Calculated properties

rocksalt MgO/BeO (110) superlattice, 3 and 1 cation planes in turn, stress-free, space group Pm by DD-PBE0 on r2SCAN+rVV10 geometries (remark: not checked against measurements) → calculated bandgap energy 8.07 eV
monoclinic (P21/c) HfO2 with Al on 6.25% of the cation sites and compensating vacancies on 1.56% of the O sites, clamped to the polar phase's (111) plane at -1% biaxial strain, in its own lowest orientation, one quasi-random Hf30Al2O63 cell by r2SCAN+rVV10 (remark: not checked against measurements; the monoclinic phase is strongly distorted) → calculated bandgap energy (counting any defect levels) 4.83 eV
polar orthorhombic (Pca21) HfO2 with Ce on 3.12% of the cation sites, stress-free, one quasi-random Hf31CeO64 cell, uniform polarization reversal through the tetragonal structure by HSE06 on r2SCAN+rVV10 geometries → calculated bandgap energy (at the transition state) 4.25 eV
tetragonal (P42/nmc) HfO2 with N on 3.12% of the anion sites and compensating vacancies on 1.56% of the O sites, clamped to the polar phase's (111) plane at 0% biaxial strain, in its own lowest orientation, Hf32O61N2 cell by r2SCAN (remark: not checked against measurements; the tetragonal cell is distorted, and is tetragonal only on average) → calculated bandgap energy (counting any defect levels) 4.46 eV
polar orthorhombic (Pca21) Hf0.5Zr0.5O2 with Y on 6.25% of the cation sites and compensating vacancies on 1.56% of the O sites, (111) film at 0% biaxial strain, one quasi-random Hf15Zr15Y2O63 cell, uniform polarization reversal with oxygen crossing the cation planes, through Pbcm by HSE06 on r2SCAN+rVV10 geometries → calculated bandgap energy (at the transition state) 4.92 eV
La-substituted Al0.67Sc0.33N in the layered hexagonal phase, kept flat, with La at 16.7% cation-site occupancy, clamped to the wurtzite phase's (0001) plane at +3% biaxial strain, one quasi-random Al24Sc16La8N48 cell by HSE06 on r2SCAN+rVV10 geometries (remark: this method missed its lab check) → calculated bandgap energy (counting any defect levels) 2.02 eV
polar orthorhombic (Pca21) HfO2 with Ce on 6.25% of the cation sites, (001) film at +2% biaxial strain, one quasi-random Hf30Ce2O64 cell, uniform polarization reversal with the polar and spacer layers swapping roles by HSE06 on r2SCAN+rVV10 geometries → calculated bandgap energy (at the transition state) 3.96 eV
polar orthorhombic (Pca21) Hf0.5Zr0.5O2 with Ca on 3.12% of the cation sites and compensating vacancies on 1.56% of the O sites, (111) film at -2% biaxial strain, one quasi-random Zr16Hf15CaO63 cell, uniform polarization reversal through the tetragonal structure by HSE06 on r2SCAN+rVV10 geometries (remark: the tetragonal structure is distorted) → calculated bandgap energy (at the transition state) 5.40 eV
anatase TiO2 with 5 Ge for Ti in 8 formula units, one quasi-random cell, stress-free, space group P2 by DD-PBE0 on r2SCAN+rVV10 geometries (remark: not checked against measurements) → calculated bandgap energy 4.69 eV
Sr-doped anatase TiO2 with 1 Sr substituting for Ti and 1 oxygen vacancy per 8 formula units, lowest arrangement found, stress-free, space group P1 by DD-PBE0 on r2SCAN+rVV10 geometries (remark: not checked against measurements; the anatase cell is probably only metastable; the anatase cell is partly reconstructed) → calculated bandgap energy 4.25 eV
tetragonal (P42/nmc) ZrO2 with Dy on 12.5% of the cation sites and compensating vacancies on 3.12% of the O sites, stress-free, one quasi-random Zr28Dy4O62 cell by r2SCAN (remark: not checked against measurements; 4f levels left out) → calculated bandgap energy (counting any defect levels) 4.42 eV
rutile phase of TiO2, (110) film strained 25% of the way to the lattice of IrO2, space group P42/mnm by DD-PBE0 on r2SCAN+rVV10 geometries (remark: not checked against measurements; its symmetry isn't settled; one mode may be slightly unstable) → calculated bandgap energy 2.95 eV
perovskite CaHfO3, (111) film at +2% biaxial strain, space group P21/c by HSE06 on r2SCAN+rVV10 geometries (remark: not checked against measurements) → calculated bandgap energy 6.12 eV
tetragonal HfO2 (P42/nmc), clamped to the polar phase's (111) plane at -3% biaxial strain, in its own lowest orientation by HSE06 on r2SCAN+rVV10 geometries (remark: not checked against measurements; the tetragonal cell is distorted, and is tetragonal only on average) → calculated bandgap energy 6.62 eV
Pca2₁ ZrO2 with Lu on 6.25% and Ta on 6.25% of the cation sites, stress-free, one quasi-random Zr28Lu2Ta2O64 cell by HSE06 (remark: not checked against measurements) → calculated bandgap energy (counting any defect levels) 5.32 eV
ZrO2, tetragonal, S.G. P42/nmc, 6.25% of cation sites occupied by Si, clamped to the polar phase's (111) plane at 0% biaxial strain, in its own lowest orientation, one quasi-random Zr30Si2O64 cell by HSE06 on r2SCAN+rVV10 geometries (remark: not checked against measurements) → calculated bandgap energy (counting any defect levels) 5.77 eV
polar orthorhombic (Pca21) HfO2 with Y on 6.25% of the cation sites, Ce on 3.12% of the cation sites and compensating vacancies on 1.56% of the O sites, stress-free, one quasi-random Hf29Y2CeO63 cell by HSE06 on r2SCAN+rVV10 geometries (remark: not checked against measurements) → calculated bandgap energy (counting any defect levels) 3.54 eV
monoclinic Hf0.5Zr0.5O2, space group P21/c, doped with barium (6.25% of cation sites) and containing 3.12% compensating oxygen vacancies, stress-free, one quasi-random Hf15Zr15Ba2O62 cell by r2SCAN (remark: not checked against measurements) → calculated bandgap energy (counting any defect levels) 4.32 eV
polar orthorhombic (Pca21) ZrO2 with Ge on 6.25% of the cation sites, clamped to the polar phase's (111) plane at 0% biaxial strain, in its own lowest orientation, one quasi-random Zr30Ge2O64 cell by HSE06 on r2SCAN+rVV10 geometries (remark: not checked against measurements) → calculated bandgap energy (counting any defect levels) 5.45 eV
polar orthorhombic (Pca21) ZrO2 with Gd on 6.25% of the cation sites and compensating vacancies on 1.56% of the O sites, clamped to the polar phase's (111) plane at 0% biaxial strain, in its own lowest orientation, one quasi-random Zr30Gd2O63 cell by LDA (remark: not checked against measurements; 4f levels left out) → calculated bandgap energy (counting any defect levels) 3.53 eV
wurtzite-type GaN with indium substituted on 33.3% of the cation sites, (0001) film at -3% biaxial strain, one quasi-random Ga32In16N48 cell by LDA (remark: the same calculation in HSE06 missed its lab check) → calculated bandgap energy (counting any defect levels) 1.06 eV
monoclinic Hf0.25Zr0.75O2 (P21/c) alloyed with Ge at 3.12% of the metal sites, stress-free, one quasi-random Zr24Hf7GeO64 cell by PBEsol (remark: not checked against measurements) → calculated bandgap energy (counting any defect levels) 3.51 eV
In-Ta co-doped Pbcn Hf0.5Zr0.5O2 (3.12 cat.% In, 3.12 cat.% Ta), stress-free, one quasi-random Hf15Zr15InTaO64 cell by r2SCAN (remark: not checked against measurements) → calculated bandgap energy (counting any defect levels) 4.74 eV
(V + N)-doped rutile TiO2 (8-f.u. cell, 2 Ti replaced with V, 2 O replaced with N), lowest arrangement found, stress-free, space group P1 by HSE06 on r2SCAN+rVV10 geometries (remark: not checked against measurements) → calculated bandgap energy 2.78 eV